Computed values

RPBE//r2SCAN+rVV10 predicts that the reaction La-O-H* + SiH(NMe2)3 → La-O-SiH(NMe2)2* + HNMe2 (next cycle's ligand exchange; following O-H* + LaCp3 → O-La(C5H5)2* + CpH and then O-La(C5H5)2* + H2O → O-La(C5H5)(OH)* + CpH and then O-La(C5H5)(OH)* + H2O → O-La(OH)2* + CpH; the grafted La is bonded to two O and two OH of the surface) on (101) surface of α-cristobalite SiO2 with 4.9 Q³ silanols per nm² (calculated in a cell of 1.63 square nanometers) (remark: r2SCAN+rVV10 missed its lab check on barriers; a higher saddle may lie on the way; the reference surface relaxed to a lower form; the starting fragment isn't quite the equation's) has a forward barrier from the adsorbed state of 0.48 eV and a relative energy of the TS (separated reactants = 0) of 0.54 eV. r2SCAN+rVV10 gives the etch step (*Ge)2(*GeF)GeF + MeOH(g) → (*Ge)2(*GeF)Ge(OCH3) + HF(g) (MeOH replacing F) on F-Ge(100) surface (2×1, 1 F on each dimer atom) (computational cell spanning 1.28 nm² in the surface plane) (remark: this method missed its lab check on barriers) a forward barrier from the adsorbed state of 0.43 eV, a relative TS energy (separated reactants = 0) of -0.37 eV, an activation energy of the reverse reaction starting from the adsorbed products of 0.35 eV and a ΔE_overall (maximum of later-state minus earlier-state energy, incl. desorption) of 0.78 eV. HSE06-D3(BJ)//r2SCAN+rVV10 with a ωB97M-V cluster correction gives the etch step H2O2(g) → H2O (near the surface, with no covalent bond to it) + O (on the site's own Si and its neighbour Si), with the surface's Si-Si (the named bond) parted (the first reaction of H2O2 near the Si-Si chain bond of (*Si)(*SiH)Si(OH)2; once the site has reacted with 1 H2O) on H-terminated Si(110) (one H per surface Si atom) (computational cell spanning 1.25 nm² in the surface plane) (remark: r2SCAN+rVV10 missed its lab check on barriers; another bond may react more easily) a forward barrier from the adsorbed state of 1.25 eV, a relative TS energy (separated reactants = 0) of 0.73 eV and a reverse barrier height of 6.45 eV.